First-principles data

formula; space group; theory; computed band gap [eV]
Zn3PdRh2; P4/mmm; DFT-r2SCAN; 0.00